Al₂GeS (space group I4̄2d, #122), neutral S vacancy defect (Vac_S) | HSE | vacancy-induced change in total magnetic moment: 0.00 Bohr magnetons
MnCrN₂ (space group P4/mmm, #123), neutral N vacancy defect (Vac_N) | r²SCAN | vacancy-induced change in total magnetic moment: 0.05 Bohr magnetons
Cd4Te3S (space group R3m), neutral Cd vacancy | r²SCAN+rVV10 | vacancy-induced change in total magnetic moment: 0.00 Bohr magnetons
Li3Ni2Al3O8 (space group C2/m), neutral O vacancy | r²SCAN+U | vacancy-induced change in total magnetic moment: 0.00 Bohr magnetons
Ca₂In₂As₂Te (space group P6₃/mmc, #194), neutral Te vacancy defect (Vac_Te) | r²SCAN+rVV10 | vacancy-induced change in total magnetic moment: 0.00 Bohr magnetons
Be2SnGe2As2Te (space group P-4m2), neutral Ge vacancy | r²SCAN+rVV10 | vacancy-induced change in total magnetic moment: 0.00 Bohr magnetons
Mn2Sc3AlO8 (space group P21/m), neutral O vacancy | r²SCAN+U | vacancy-induced change in total magnetic moment: 0.00 Bohr magnetons
Tl₂CuVSe₄ (space group Fddd, #70), neutral Cu vacancy defect (Va_Cu) | r²SCAN+rVV10 | vacancy-induced change in total magnetic moment: 0.00 Bohr magnetons